Computed values

compound & symmetry & method & remark & maximum zone-center phonon frequency (no LO-TO splitting) [1/cm] \\
\hline
Li$_2$GaBSe$_4$ & No. 82 & DFT (PBEsol) & without LO-TO splitting & 571 \\